DFT results

rhombohedral AgAl$_2$Ga (space group R$\bar{3}$m, No. 166), (01$\bar{1}$2) slab by r2SCAN+rVV10 => work function 4.34 eV
NiAs-type TeV, temperature: 300 by DFT-r2SCAN => share of the heat-carrying phonons' scattering that is by four-phonon collisions at 300 K by the Boltzmann equation in r2SCAN 8.3 %, free path beyond which half of the heat is carried at 300 K by the Boltzmann equation in r2SCAN 33.3 nm
rhombohedral GdN$_2$Y (space group R$\bar{3}$m, No. 166) by DFT-HSE06 => calculated least direct gap 0.99 eV
orthorhombic PtW (space group Pmma, No. 51), (111) slab by DFT-r2SCAN => work function 4.94 eV